wurtzite ZnO (P63mc), Pt on Zn's site, charge -1, 1 unpaired electron, Pt relaxed off the site, no free-carrier scattering, 1e20 defects/cm³
functional: r2SCAN + T-matrix and Boltzmann transport
remark: this method missed its lab check on dopants that give free carriers; the defect's scattering is probably a little low; leaves out scattering by the defect's spin or reorientation
mean phonon-defect scattering rate (1.5 THz): 29 ns⁻¹
mean phonon-defect scattering rate (2 THz): 100 ns⁻¹
mean phonon-defect scattering rate (3 THz): 80 ns⁻¹
mean phonon-defect scattering rate (4 THz): 75 ns⁻¹

GaInO4Zn (R3m, rhombohedral), point defect F_O, ordered model, O site with 1 Ga and 3 Zn neighbors, q = +1, defect density 1e20 cm⁻³, without phonon-carrier scattering
functional: HSE06 (partly with r2SCAN force constants) + T-matrix and Boltzmann transport
remark: the same calculation in r2SCAN missed its lab check on dopants that give free carriers; the defect's scattering is probably a little low; the real, disordered material conducts heat much less well
mean phonon-defect scattering rate (0.5 THz): 0.011 ns⁻¹
mean phonon-defect scattering rate (1 THz): 0.28 ns⁻¹